{"compound": "Re diffusion along the Σ5 (310)[001] symmetric tilt grain boundary in fcc Ir", "method": "DFT (r2SCAN)", "remark": "this method missed its lab check; may depend on the cell's width", "migration activation energy Em of interstitial(cy) Re parallel to [1-30] [eV]": 0.97}